rutile HfO2, (100) surface plane, 12.1 Å thick film by r²SCAN => EA 3.57 eV; vs measured: HfO2 (phase not stated): electron affinity = 2.7 eV
GaAlN2 (space group P3m1), (11-20) surface, 4.7 Å film by HSE06@PBE => EA 3.37 eV
Sb2SeTe2 (space group R3m, no. 160), 2D slab, 3-layer slab by r²SCAN+D4 (remark: doubtful) => EA 4.07 eV
rock-salt AgBr (space group Fm-3m, no. 225), (001) surface plane, 5.8 Å thick film by r²SCAN => EA 4.20 eV; vs measured: AgBr (Fm-3m): electron affinity = 3.5 eV (p-type)